crystal; system; method; remark; result
atomic H adsorbed on Mo(110) precovered with 2.3 PhEt per nm²; 1.75 nm² cell, PhEt: ethylbenzene; RPBE//rev-vdW-DF2; "the same calculation in rev-vdW-DF2 missed its lab check on clean surfaces; the clean surface's cell may differ in width"; adsorption energy difference from the bare surface (positive if weaker) 0.08 eV
a-InGaZnO₄ at a low density of 4.75 g/cm³; O atom (neighbours Ga at 1.80 Å (which has 4 O), Zn at 1.95 Å (4 O), In at 2.13 Å (5 O)), defect-free, quenched sample 7; r²SCAN ΔSCF; "not checked against measurements; a learned potential made the glass"; O 1s binding energy relative to the average for oxygen in the defect-free film -0.26 eV